Formula  Space group  System  Theory  Remark  Result
amorphous Ta30Ti45N25 (a-Ta30Ti45N25)  -  from a melt-quench simulation  r2SCAN on PBEsol geometries  one sample is partly crystalline; a learned potential made the glass  approximate Ta contribution to the projected density of states at the Fermi level 38 %; approximate Ti contribution to the projected density of states at the Fermi level 60 %; approximate N contribution to the projected density of states at the Fermi level 2 %
TiC  Fm-3m  randomly placed C vacancies, 5.8 per 100 lattice sites, or 12% of the C sites  r2SCAN on PBEsol geometries  -  approximate Ti share of the projected DOS at the Fermi level 88 %; approximate C share of the projected DOS at the Fermi level 12 %